Simulation summary

When CaAl2Si2-type As2BaCd2 is calculated with vdW-DF, the V/N is 30.1 A^3/atom.
When TaNbN2 (P-62m) is calculated with SevenNet-0 (machine-learned potential), the V/N is 11.0 A^3/atom.
When Zr10AlPb6Sn (P-31m) is calculated with MACE-MPA-0 (machine-learned potential), the V/N is 22.9 A^3/atom.
When tetragonal CoFe4Pt5 (P4/mmm, #123) (under uniaxial strain of -1.5% in the [100] direction) is calculated with EAM (force field), the V/N is 12.8 A^3/atom.